{"formula": "a shorted capacitor of polar (Pca21) Hf0.5Zr0.5O2 (001) between W(110) electrodes", "case": "8 cation planes thick, ordered alloy, bcc W strained to fit the film, abrupt single-domain model, polarization counted from cubic fluorite, with 1/2 O removed and 1/2 N added for each outermost cation at its top interface", "xc": "PBEsol on r²SCAN+rVV10 geometries", "remark": "not checked against measurements; such voltages were far off in lab checks, mostly with the wrong sign", "built-in voltage (top electron barrier minus bottom, at zero displacement field) [V]": -0.23}